| compound | space group | case | theory | remark | result |
|---|---|---|---|---|---|
| Al₂O₃/GaN(0001) | - | O atom (bonded to 3 Al at 1.84 to 1.90 Å; 4.2 Å from the defect's centre; 5.3 Å into the amorphous Al2O3 from the interface at the N face (000-1) of GaN) at an O vacancy (charge +2; 4.8 Å into the amorphous Al2O3 from the interface at the Ga face (0001) of GaN) in a stack | PBEsol ΔSCF on HSE06 geometries | atoms' shifts narrowly missed their lab check; one small model of the interface; the glass has partly ordered; includes a wider rearrangement of the stack | change in the same atom's O 1s binding energy on introducing the defect 1.00 eV; O 1s ΔBE, initial-state part (with defect minus without, same atom) 0.98 eV; ΔE_B^final(O 1s), screening term only, vs. the same atom without the defect 0.02 eV |
| OH-terminated amorphous HfO₂ (6.7 OH nm⁻²) | - | tetrakis(dimethylamido)hafnium adsorbed on a full inhibitor layer of benzenethiol (bound by PhSH + OH* → C6H5S* + H2O; 4.2 per nm²), less one molecule per cell,, 1.19 nm² periodic slab model | ωB97M-V//r2SCAN+rVV10 | not checked against measurements; one patch of a glass that a learned potential made | energy change on adsorption of the intact molecule (negative if bound) -1.07 eV |
| atomic F adsorbed on TiN(111), with a full layer of F in the places of the next N | - | coverage of 1.08 nm⁻² | RPBE | not checked against measurements; an idealized termination; a bond of the surface opens | adsorption energy E_ads (negative = exothermic) -3.39 eV; E_ads (vs. ½ F₂) -2.40 eV |
| ZnO (hexagonal, P63mc) with 2.78% B occupancy on the Zn site (1.2×10²¹ cm⁻³) | - | periodic neutral impurities, r2SCAN lattice of the undoped host, spin-orbit coupling neglected | LAK on r2SCAN geometries | the same calculation in HSE06 missed its lab check | BM shift (undoped host, RBA, same electron density n) 1.319 eV; rigid-band electron optical effective mass of the undoped host at equal carrier density 0.469 m₀; unscreened free-carrier plasma energy from rigid filling of the undoped host's conduction bands to the same electron concentration 1.86 eV |
| AlN | P63mc | I2 stacking fault on (0001), under 3% compressive strain along the plane's normal, counting the work against that constant stress | LDA on r2SCAN geometries | - | change in electron potential energy across the fault in the direction of the cation face -0.784 eV |
| gas-phase reaction HF + cyclo[OSiH2OSiH2OSiH2OSiH2] → HOSiH2OSiH2OSiH2OSiH2F | - | second reactant: a molecular model of a siloxane ring of four Si; surface modeled: silica | PW6B95-D3(BJ)//ωB97X-D3(BJ) | not checked against measurements | enthalpy of activation at 298 K (singlet pathway, from separated reactants) 63.9 kJ mol⁻¹ |
| hexagonal cadmium selenide | #186 | (0001) intrinsic stacking fault with ...ABABCBCB... stacking, with a periodicity of 53 Å | DFT (r2SCAN) | not checked against measurements | calculated band-gap shrinkage 0.006 eV; valence band edge shift with respect to the perfect crystal 0.001 eV; conduction band offset relative to the perfect crystal (positive upward) -0.006 eV |
| excess Re atom in non-crystalline TiN | - | geometry-optimized from the largest cavities, site average | RPBE on r2SCAN geometries | not checked against measurements; a learned potential made the glass; the glass settled further at some sites | incorporation energy with respect to bulk Re 1.58 eV |
| In on Mo's site in free-standing monolayer 2H-MoTe2 | - | - | r2SCAN+rVV10 | not checked against measurements | formation energy when neutral (from solid In and bcc Mo) 2.88 eV |
| one fluorine atom incorporated on the silicon sublattice in the outermost plane of the silicon-terminated (101̄2) face of TaSi₂ | - | F does not stay on-site when relaxed | BEEF-vdW on rescaled rev-vdW-DF2 geometries | the same calculation in rev-vdW-DF2 missed its lab check on pure metals | F_Si defect formation energy with chemical potentials fixed by gas-phase HF minus ½ H₂ for F and the elemental solid for Si -0.50 eV; ΔE_seg (this site minus the equivalent site at 4.2 Å depth) -3.68 eV |
| HBr adsorbed on bare rutile TiO2(110) | - | coverage 0.87 per nm², reacted: split into Br (on Ti) and H (on O), 1 Br-H bond opened | RPBE-D3//r2SCAN+rVV10 | not checked against measurements; depends on the slab's thickness | reactive adsorption energy relative to the gas-phase molecule (negative = exothermic) -1.36 eV |
| the gas-phase dissociative ionization e⁻ + Zr(CF3)(OMe)3 → Zr(CF3)(OMe)2 + OCH3⁺ (rearranged) + 2 e⁻ | - | - | ωB97M-V//ωB97X-D3(BJ) | not checked against measurements | thermochemical threshold E_th(0 K) 12.05 eV |
| diffusion of the Al vacancy along the Σ5 (310)[001] symmetric tilt grain boundary in θ-CuAl2 | - | - | RPBE | not checked against measurements | migration barrier along [001] 0.31 eV; migration barrier along [13̄0] 1.19 eV; excess migration barrier over bulk for the easiest direction -0.21 eV; migration barrier in the easiest direction minus the bulk's, plus the segregation energy -0.98 eV |
| amorphous In-Ga-Zn oxide (In:Ga:Zn = 2:1:1) | - | O atom (bonded to 2 In, 1 Ga and 1 Zn; 3.83 Å from the defect) at interstitial H (charge -1; as a hydroxyl; nearest metals In at 2.6 Å, In at 2.6 Å, Ga at 2.6 Å, In at 3.0 Å and In at 3.1 Å) | LAK on r2SCAN geometries | such values missed their lab check; a learned potential made the glass; it may ionize in a larger cell; metals trap two of the electrons, and in HSE06 such forms are almost never as stable as charge +1; includes a lasting rearrangement of the glass; the sign means little, as η is near 1 | nuclear quadrupole coupling constant C_Q of ¹⁷O 4.12 MHz |
| amorphous InGaZnO₄ (a-InGaZnO₄) | - | Ga atom (bonded to 4 O at 1.79 to 1.95 Å), undefected host, quenched structure no. 1 | HSE06 on r2SCAN geometries | such values missed their lab check; a learned potential made the glass | ⁷¹Ga quadrupolar coupling constant C_Q 23.1 MHz |
| H interstitial near the interface of noncrystalline SiO₂ on noncrystalline InGaZnO₄ (model 2) | - | 4.0 Å inside a-SiO₂ from interface 2, coordinated by 1 O (q = +1) or 1 Si (q = -1) | DFT (r2SCAN) | one site in one model; shallow levels aren't counted; its depth differs with its charge | q for E_VBM ≤ E_F ≤ E_CBM in a-InGaZnO₄ 1 e |
| Si(100)-(2×1), with one H on each dimer atom | - | reaction Si-H* + Si2H6 → Si-SiH3* + SiH4, 1.18 nm² cell | ωB97M-V//r2SCAN+rVV10 | not checked against measurements | reaction energy before product desorption, relative to the separated reactants -0.55 eV; reaction energy to the fully separated products, referenced to the separated reactants -0.33 eV; desorption energy of the gaseous by-product 0.22 eV |
| indium zinc oxide (amorphous, 1 In per 1 Zn) | - | O atom (neighbours Zn at 1.96 Å (which has 4 O), In at 2.03 Å (5 O), In at 2.13 Å (5 O); 2.53 Å from the defect) at an O vacancy (charge +2; the missing O was bonded to 4 In; nearest metals In at 2.1 Å, In at 2.3 Å, In at 2.6 Å, In at 2.7 Å and Zn at 3.0 Å) | r2SCAN with half a core hole | such values missed their lab check; a learned potential made the glass; includes a lasting rearrangement of the glass | ΔE_onset (O K-edge XAS, relative to the same atom without the defect) -0.95 eV; shift in the center of gravity of the O K-edge absorption relative to the same atom without the defect -0.18 eV |
| amorphous In-Ga oxide (In:Ga = 1:1) | - | In atom (with a share of the trapped electrons; neighbours O at 2.16, 2.20, 2.24, 2.25 and 2.30 Å; nearest metal Ga at 2.95 Å; 3.12 Å from the defect) at an O vacancy holding one H (charge -1; as H on metal; the missing O was bonded to 1 In and 2 Ga; nearest metals Ga at 1.9 Å, Ga at 2.0 Å, In at 2.2 Å, In at 3.1 Å and Ga at 3.2 Å) | DFT (r2SCAN) | such values missed their lab check, which had only other elements; a learned potential made the glass; it may ionize in a larger cell; metals trap two of the electrons, and in HSE06 such forms are almost never as stable as charge +1 | C_Q (e²qQ/h) of ¹¹⁵In -163 MHz; asymmetry η_Q of the quadrupole coupling tensor 0.47 |
| gaseous ZrF | - | name: zirconium monofluoride | PBE0-D3(BJ)//ωB97X-D3(BJ) | a ground state's spin is unsure | vertical IE 6.58 eV |
| gaseous GaMe2(SiCl3) | - | name: dimethyl(trichlorosilyl)gallium | ωB97M-V//ωB97X-D3(BJ) | not checked against measurements | vertical IE 9.36 eV; adiabatic ionization energy (AIE) 8.51 eV; vertical EA 0.42 eV; EA (adiabatic) 1.05 eV; vertical detachment energy of the anion 1.87 eV |
| WSi2 | I4/mmm | Pt migration by the vacancy mechanism, on Si's site, paired with a vacancy of Si | PBEsol on r2SCAN geometries | the same calculation in r2SCAN missed its lab check; may not be converged with the cell's size | Q at fixed vacancy concentration 0.66 eV |
| regular-density glassy SiO₂ (structure created by bond switching) | - | one triplet O2 molecule, at the bottleneck of one simulation cell, in a ring of 7 Si and 7 O, centered 2.44 Å from the nearest atom of the unperturbed glass, shortest O–O contact 2.51 Å | PBE0-D3(BJ) on r2SCAN+rVV10 geometries | the same calculation in r2SCAN+rVV10 missed its lab check on average over such films; the glass is a bond-switching model; the search can miss sites where the gas takes an electron or reacts | permeation energy barrier ΔE_perm (top of the easiest pathway through the glass, with the free gas as zero) 0.42 eV; percolation barrier for diffusion through the glass, measured from the deepest site 0.62 eV |
| third transition state in the aqueous cleavage of the W-O bond of WO2(OH)-OWO2OH (a cluster model of WO3) by Cl⁻ | - | 3 further explicit waters, etchant at 1 mol/L, a path on which the metal first binds the new group; at this point: W-O breaks | B3LYP-D4/C-PCM | - | tungsten–oxygen separation along the bond to the leaving group 3.210 Å; modulus of the imaginary frequency ω_i 94 cm-1 |